Computed values

DFT-r2SCAN run on W3Ru2 [R-3m, no. 166] finished: density of states within about 0.2 eV of the Fermi level = 0.666 states/eV per atom
MACE-MPA-0 (machine-learned potential) run on Mg2IrZnO6 [R3, no. 146] finished: formation energy = -1.73 eV/atom